DFT results

monoclinic Rh2IrSe6 [#12] by DFT (r2SCAN) -> average Bader charge of Rh 0.28 e, average Bader charge of Ir 0.23 e, average Bader charge of Se -0.13 e
tetragonal BaCuIn2Ge [#107] by DFT (r2SCAN) (remark: metallic, and in good metals electrons carry most of the heat) -> κe (Wiedemann–Franz, 300 K) 35 W/(m K), K/G 1.65, longitudinal acoustic velocity 3.81 km/s, S-wave velocity VS 2.21 km/s, Debye sound velocity vD 2.45 km/s, Debye temperature (ΘD) 251 K, amorphous limit of the lattice thermal conductivity 0.54 W/(m K)
rhombohedral Tl3Dy3HfS8 [#166] by r2SCAN+rVV10 -> n(Tl 6s) per atom summed over filled states 1.9, occupied Tl 6s band centre relative to the VBM -4.45 eV, n(Tl 6p) per atom summed over filled states 0.9, n(Dy 5d) per atom summed over filled states 1.8, n(Hf 5d) per atom summed over filled states 2.5, n(S 3p) per atom summed over filled states 4.7
δ-GeS2 [I41/acd] by r2SCAN+rVV10 -> energy spacing of the two uppermost valence bands 0.00 eV
tetragonal Cr8ZnAl3 [#123] by DFT (r2SCAN) -> E_form -0.1 eV atom⁻¹
monoclinic K3TlNp2S6 [#12] by r2SCAN+rVV10 -> b-axis electron effective mass 19 mₑ, effective mass of electrons at an angle of 17° to [101] 34 mₑ
hexagonal Zr3NiPtAuZn3 [#174] by DFT (r2SCAN) -> avg. Im ε_inter for λ from 800 to 2500 nm 31
orthorhombic Co2As [#38] by DFT (r2SCAN) -> magnetic moment 0.0 μB per atom